DFT results

Mn at the Σ13 (510)[001] symmetric tilt grain boundary in fcc Cu, substituting on the most open Cu site, one solute atom per 0.98 nm² | r2SCAN meta-GGA (remark: this method missed its lab check) | solute segregation energy, referenced to a substitutional site in bulk Cu (negative values favour segregation) -0.60 eV
Bi segregant at the N-terminated Cu(111)/TiN(111) coincidence interface, substituting on the most open Cu site, one solute atom per 0.66 nm², matched at 4:3 surface cells, rotated by 30°, TiN strained by -2.4% and -2.4% | r2SCAN meta-GGA (remark: not checked against measurements; an idealized interface, with no sites tried inside the TiN) | solute segregation energy, referenced to a substitutional site in bulk Cu (negative values favour segregation) 0.19 eV
Bi at the Cu(111)/α-Al2O3(0001) coincidence interface with O-terminated α-Al2O3, one solute atom per 0.72 nm², matched at 13:4 surface cells, rotated by 13.9°, Al2O3 strained by -4.2% and -4.2% | r2SCAN meta-GGA (remark: not checked against measurements; an idealized interface, with no sites tried inside the Al2O3; the host has moments that may be an artifact) | minimum segregation energy over all sites, relative to a substitutional site in bulk Cu (negative if bound) -1.69 eV
P at the Cu(111)/TaN(0001) coincidence interface with Ta-terminated WC-type TaN, substituting on the most compressed Cu site, one solute atom per 0.66 nm², matched at 4:3 surface cells, rotated by 30°, TaN strained by -0.6% and -0.6% | r2SCAN meta-GGA (remark: not checked against measurements; an idealized interface, with no sites tried inside the TaN) | solute segregation energy, referenced to a substitutional site in bulk Cu (negative values favour segregation) -0.02 eV